CsScTe2 [Ama2, no. 40]
functional: PET-OMAD-S (machine-learned potential)
bulk modulus: 7 GPa

Sr2Ir4CuSb3 [P-4m2]
functional: SevenNet-l3i5 (machine-learned potential)
elastic constant C44: 34.03 GPa
Poisson's ratio (Hill average): 0.391
longitudinal speed of sound in a polycrystal: 3.708 km/s
transverse speed of sound in a polycrystal: 1.567 km/s
elastic Debye temperature: 190.5 K

KIrS2 [P63/mmc, no. 194]
functional: r²SCAN
elastic constant C13: 42.68 GPa
elastic constant C33: 92.73 GPa
elastic constant C44: 33.76 GPa
Poisson's ratio (Hill average): 0.269
longitudinal speed of sound in a polycrystal: 4.673 km/s
transverse speed of sound in a polycrystal: 2.627 km/s

Ag6Si [P4/mmm, no. 123]
functional: AM05
bulk modulus: 106 GPa